Crystal	Space group	Case	Method	Remark	Result
decomposition of adsorbed Al(CH₃CH(CH₃)O)I2 to adsorbed AlI₂ and CH₃CH(CH₃)O on aluminum-terminated Al₃Ti(110)	-	-	optB88-vdW//rev-vdW-DF2	the same calculation in rev-vdW-DF2 missed its lab check	activation energy from the adsorbed reactant 0.83 eV; transition-state energy referenced to the vapour-phase reactant -2.14 eV
the aqueous conversion of [Ti(NH2O)(OH)3(H2O)] (roughly octahedral, singlet, ligand bound by 1 O on N and 1 amine N) to [Ti(NH2O)(OH)3] (trigonal bipyramidal, singlet, ligand bound by 1 O on N and 1 amine N)	-	balanced by liquid water; ligand, in any protonation state: hydroxylamine	LC-ωPBE-D3(BJ)/SMD//B3LYP-D4 with no outer waters	not checked against measurements	standard Gibbs free energy change at 25 °C -12.7 kJ mol⁻¹
intermediate (IM) on the aqueous-phase pathway for Si–O bond breaking by H₂SO₄ in the Si(OH)₃-OSiH₃ cluster model of SiO₂	-	3 further explicit waters, etchant at 1 mol/L, its parts already together, associative path; at this point: adduct	ωB97M-V/SMD//B3LYP-D4	-	Wiberg bond order between the central Si and the leaving O 0.37; IAO atomic charge at the Si centre 1.87 e; IAO partial charge of the leaving oxygen atom -0.82 e
dissociative ionization of gaseous TiF₄(AsH₃) to TiF₄⁺ + AsH₃ + 2e⁻ by electron impact	-	-	r²SCAN-D4//ωB97X-D3(BJ)	not checked against measurements	thermochemical threshold at 0 K 14.45 eV
4H-SiC	P63mc	Fe on Si's site, 4H polytype, hexagonal (h) Si site, charge +1, 1 unpaired electron, no free-carrier scattering, 1e20 defects/cm³	HSE06 (partly with r²SCAN force constants) + T-matrix and Boltzmann transport	the same calculation in r2SCAN missed its lab check on dopants that give free carriers; the defect's scattering is probably a little low; leaves out scattering by the defect's spin or reorientation; from a small supercell, whose images affect the defect strongly	average phonon-defect scattering rate at 2 THz due to force-constant changes only 0.13 ns⁻¹; average phonon-defect scattering rate at 3 THz due to force-constant changes only 0.67 ns⁻¹; average phonon-defect scattering rate at 4 THz due to force-constant changes only 2.2 ns⁻¹; average phonon-defect scattering rate at 6 THz due to force-constant changes only 13 ns⁻¹; average phonon-defect scattering rate at 8 THz due to force-constant changes only 85 ns⁻¹; average phonon-defect scattering rate at 12 THz due to force-constant changes only 68 ns⁻¹
gas-phase dissociative electron attachment e⁻ + SiH(NHtBu) → Si(NHtBu) + H⁻	-	-	B2GP-PLYP-D3(BJ)//ωB97X-D3(BJ)	not checked against measurements	thermochemical threshold at 0 K 2.62 eV
SiSiSi adsorbed on the Ir (111) facet	-	-	rev-vdW-DF2	this method missed its lab check; an adsorbate's atoms are at most weakly bonded to each other; some starts fell apart, so it may be short-lived	formation energy ΔE_f with respect to gaseous SiH₄ and H₂ -4.52 eV
fluorine interstitial in a-InGaZnO₄	-	at a site where it rests at charge -1 as a fluoride ion, with F bonded to Zn at 1.99 Å, Zn at 2.08 Å, Zn at 2.44 Å, Fermi level at the conduction band minimum, against ½F2	DD-PBE0	a learned potential made the glass; not checked against measurements; one site in one model	defect formation energy, q = -1 -3.39 eV
gas-phase dissociation OPh → Ph + O	-	parent molecule: phenoxyl radical	CCSD(T)//ωB97X-D3(BJ)	not checked against measurements	BDE at 0 K 5.34 eV
Pca2₁ Hf₀.₅Zr₀.₅O₂ with 3.12% Ca on cation sites, compensated by vacancies on 1.56% of O sites	-	(001) film at +1% biaxial strain, one quasi-random Zr16Hf15CaO63 cell, uniform polarization reversal through the tetragonal structure	r²SCAN+rVV10	not checked against measurements; the tetragonal structure is no minimum here, so the path may pass by others	energy barrier for polarization reversal 50.1 meV per formula unit; total energy change on polarization reversal with the dopant configuration frozen 15.3 meV per formula unit; ½ΔP on switching, c-axis component 45.7 μC/cm2
bare Ru(0001)	-	reaction MoO2Cl2 → MoO2Cl2* (between the inhibitors) at a full inhibitor layer of (dimethylamino)trimethylsilane (bound by SiMe3(NMe2) → SiC5H14N* + ½ H2; 1.9 per nm²), 1.57 nm² cell, gas at 10 Pa	transition-state theory on optB88-vdW//r²SCAN+rVV10	not checked against measurements; a lower path may exist; from a constrained structure, not a true saddle; the inhibitors move aside, over an unknown barrier; the product can fall back, so it assumes a further step that takes 1 s; the top may be a constrained point on the way into the layer; with estimated vibrations	log₁₀ of the net reaction rate per surface site (s⁻¹) at 250 °C, side reactions ignored 4.1; log₁₀ of the net reaction rate per surface site (s⁻¹) at 400 °C, side reactions ignored 2.5; log₁₀ of the net reaction rate per surface site (s⁻¹) at 550 °C, side reactions ignored -0.4
the gas-phase dissociative ionization e⁻ + MoCl(CO)4 → Mo(CO)4 + Cl⁺ + 2 e⁻	-	-	PBE0-D3(BJ)//ωB97X-D3(BJ)	not checked against measurements	thermochemical threshold at 0 K 16.03 eV
cubic AlNi	Pm3̄m, cubic	substitutional In on the Al site	PBEsol + defect scattering theory	not checked against measurements	dρ_0/dc (c → 0) 0.406 μΩ cm per at.%
anatase TiO2	I41/amd	H migration by the interstitial mechanism, path: the lowest for long-range travel within one plane, charge +1	HSE06 hybrid DFT	a rival form or path lies close; not checked against measurements	minimum eigenvalue of ΔP_ij = P_ij(saddle) − ⟨P_ij(ground state)⟩, averaged over orientations, P being the elastic dipole tensor (positive for expansion) 0.5 eV; intermediate principal value of the saddle-point elastic dipole tensor relative to the orientation-averaged ground state (positive = expansive) 0.7 eV; maximum eigenvalue of the elastic dipole difference P_saddle − ⟨P_gs⟩, with ⟨ ⟩ the average over orientations (positive = expansive) 3.1 eV
TiN(111), with a full layer of O in the places of the next N, and H on one O in three	-	surface O atom (bonded to 3 Ti; accepting an H bond from N; 0.1 Å below the adsorbate-free surface's top heavy atom) beside reacted NEt3 (turned into C6H16N (with H from the slab, with no bond to the surface)), coverage 1.08 per nm²	r²SCAN ΔSCF on r²SCAN+rVV10 geometries	its lab check passed, but had no case like this; an idealized termination; other products may be lower; the hole is probably overscreened in this small cell	E_B(O 1s) (E_F = 0, calibrated to one experimental line) 530.48 eV
amorphous In-Ga-Zn oxide (In:Ga:Zn = 2:1:3)	-	Ga atom (bonded to 4 O at 1.84 to 1.89 Å) (the lower in coupling of 2 such), defect-free, quenched sample 2	HSE06 on r²SCAN geometries	such values missed their lab check; a learned potential made the glass	C_Q(⁷¹Ga) -10.9 MHz